Task: estimate the PBE result for Rb2UO2Cl4 (#12).
Answer: total magnetic moment per atom 0.00 μB/atom

Task: estimate the r²SCAN result for Ba2TaO3N (#107).
Answer: total magnetic moment per atom 0.00 μB/atom

Task: estimate the PBE result for TmTl (Pm-3m) (remark: 4f moments left out).
Answer: total magnetic moment per atom 0.00 μB/atom

Task: estimate the PBE result for Li2GeTeO6 (#146).
Answer: total magnetic moment per atom 0.00 μB/atom

Task: estimate the r2SCAN+D4 result for SbSBrCl6 (#42).
Answer: total magnetic moment per atom 0.00 μB/atom

Task: estimate the r2SCAN+rVV10 result for MnCrTe2 (#164).
Answer: total magnetic moment per atom 0.00 μB/atom

Q: What does PBE give for LiAlTe2 (#122)?
A: The total magnetic moment per atom is 0.00 μB/atom.

Task: estimate the r²SCAN result for Tl2Co3O3(SO4)2 (#150).
Answer: total magnetic moment per atom 0.00 μB/atom

Task: estimate the r²SCAN result for Sc4P (#57).
Answer: total magnetic moment per atom 0.18 μB/atom

Q: What does r2SCAN+D4 give for (SOCl2)(PO2Cl3) (#1)?
A: The total magnetic moment per atom is 0.00 μB/atom.

Task: estimate the r²SCAN result for NaPrMn2O6 (#31) (remark: 4f moments left out).
Answer: total magnetic moment per atom 0.00 μB/atom

Q: What does r²SCAN give for MnCoSb (#129)?
A: The total magnetic moment per atom is 1.69 μB/atom.
As measured, MnCoSb (Fm-3m superstructure of C1b) has a saturation moment per atom of 1.27 μB (stoichiometric bulk sample).

Task: estimate the vdW-DF3-opt2 result for BiIrS (#29).
Answer: total magnetic moment per atom 0.00 μB/atom

Q: What does r2SCAN+U give for Mn3RhO6 (P1)?
A: The total magnetic moment per atom is 1.20 μB/atom.

Q: What does r²SCAN give for Cs3MnF7 (#127) (remark: the magnetic order is undecided)?
A: The total magnetic moment per atom is 0.27 μB/atom.

Q: What does r²SCAN give for MgTaIrPt (Cm)?
A: The total magnetic moment per atom is 0.00 μB/atom.

Task: estimate the r2SCAN+U result for NaFe11O16 (#8).
Answer: total magnetic moment per atom 0.18 μB/atom

Task: estimate the r2SCAN+U result for Ca4MnO5 (#166).
Answer: total magnetic moment per atom 0.00 μB/atom

Q: What does r²SCAN give for BeMoO4 (#181)?
A: The total magnetic moment per atom is 0.00 μB/atom.

Task: estimate the r2SCAN+rVV10 result for RbBeAs (#12).
Answer: total magnetic moment per atom 0.00 μB/atom

Q: What does r²SCAN give for PdS2O7 (#14)?
A: The total magnetic moment per atom is 0.00 μB/atom.

Q: What does r²SCAN give for K2MnI6 (#14)?
A: The total magnetic moment per atom is 0.33 μB/atom.

Q: What does PBE give for ZrW2 (#227)?
A: The total magnetic moment per atom is 0.00 μB/atom.

Q: What does r²SCAN give for Hf2Ni2PbBi (#122)?
A: The total magnetic moment per atom is 0.00 μB/atom.